Calculated properties

Y2Mn2Ge2C (space group C2/m) by r2SCAN (remark: metallic, and in good metals electrons carry most of the heat) → K/G 1.59, longitudinal wave speed c_L 5.35 km/s, transverse speed of sound 3.13 km/s, average sound velocity 3.47 km/s, Θ_D 400 K, minimal lattice thermal conductivity (k_min) 0.97 W/(m·K)